DFT results

MgCd3S3Se in P3m1 (-1.2% biaxial strain in the (0001) plane) was studied in TASK, where its calculated band gap equals 2.53 eV.
Within M06-SX, Hg3ZnS3Se in P3m1, No. 156 (lattice fixed to that of Cd3ZnS3Se) is found to have a calculated band gap of 0.69 eV.
CdHgZn2Se4 in P3m1, No. 156 (+6.75% [11-20]/[1-100] shear strain) was studied in DD-PBE0, where its calculated band gap equals 0.81 eV.
FePtCu2 in P4mm was studied in DFT (PBEsol), where its calculated band gap equals 0.00 eV.
Within optB88-vdW, InAl3Se4 in P63mc, No. 186 (pressure: 3 GPa) is found to have a calculated band gap of 0.92 eV.
Sn2TiTe6 in R-3 was studied in rVV10 (remark: doubtful: it relaxed to a cell whose proportions differ from the given one's by over 8%), where its calculated band gap equals 0.00 eV.
Within HSE06 hybrid DFT, Na2CuAs in Cmcm, No. 63 (+1% [001] uniaxial strain) is found to have a calculated band gap of 1.26 eV.
CoNiCu4 in P4/mmm, No. 123 was studied in PBEsol+SOC, where its calculated band gap equals 0.00 eV.